Calculated properties

- YCu5In7 (space group Imm2): r2SCAN meta-GGA volume-normalized absorption cross section of a small nanosphere in water (400–700 nm) 9.6 μm²/μm³, volume-normalized absorption cross section of a small nanosphere in water (700–1350 nm) 3.2 μm²/μm³
- Ca2Pd4GaAs3 (space group #115): r2SCAN meta-GGA volume-normalized absorption cross section of a small nanosphere in water (400–700 nm) 32 μm²/μm³, volume-normalized absorption cross section of a small nanosphere in water (700–1350 nm) 6.1 μm²/μm³